DD-r2SCAN run on monoclinic ZrO₂ [P2₁/c], nitrogen replacing oxygen, on the O site with 4 Zr neighbours at a mean 2.21 Å, net spin 1 μB at charge 0 and 0 μB at charge -1, in a metastable form at charge 0 (remark: one charge is never the lowest (negative U)) finished: transition level above valence band (0/-1) = 1.88 eV, transition level below conduction band (0/-1) = 4.13 eV
DFT-HSE06 run on HfSiO4 [I41/amd], interstitial Au (remark: a lower state may be missing; spin-orbit coupling matters here, and is left out; the carriers may be the host's own; less sure for a partly filled d or f shell; the host's gap may be too narrow; this method missed its lab check) finished: transition level above valence band (+3/+2) = 1.10 eV, transition level below conduction band (+3/+2) = 6.14 eV, transition level above valence band (+2/+1) = 1.65 eV, transition level below conduction band (+2/+1) = 5.59 eV, transition level above valence band (+1/-1) = 4.52 eV, transition level below conduction band (+1/-1) = 2.73 eV